Simulation summary

Formula  Symmetry  Theory  D(E_F) [per eV per atom]
Ca₂Cu  C2/m, No. 12  r2SCAN  0.73
ScRhB4  Cmmm  r2SCAN  0.19
Sc₅HfPt₆  Immm, No. 71  r2SCAN  0.65
BaMgTl  P4/nmm, No. 129  r2SCAN  0.65
Zr6Zn5Ga  Immm  r2SCAN  0.53
Ni5Pt7  Pm  r2SCAN  0.79
MnGe₂  C2/m, No. 12  r2SCAN  0.51
dicopper antimonide  C2/m, No. 12  r²SCAN+rVV10  0.31
HfCd  P4/nmm, No. 129  r2SCAN  0.50
NiAuGa4  P4/mmm  r2SCAN  0.32
Sc₅VN₆  C2/m, No. 12  r2SCAN  0.19
TaVCrRu  P4mm, No. 99  r2SCAN  0.31
ZrBi₃  Cmcm, No. 63  r²SCAN+rVV10  0.44
La₂Fe₂Si₂B  C2/m, No. 12  r2SCAN  0.37
SrLaPdAg  Amm2, No. 38  r2SCAN  0.75
Gd₃InN  Pm3̄m, No. 221  r2SCAN  0.31
Sr6Ti3MoO14  Pmm2  r²SCAN+U  0.028
TiRuGa  I4mm, No. 107  r2SCAN  0.33
LaRhGeO  P4/nmm, No. 129  r2SCAN  0.26
Sr2Pt6BP  R-3m  r2SCAN  0.32
NiCu  Pmmn  r2SCAN  0.90
Ti₂TaZnC  P4/mmm, No. 123  r2SCAN  0.67
CuZnAl  Imm2, No. 44  r2SCAN  0.20
La₃Ni₄P₄  Immm, No. 71  r2SCAN  0.44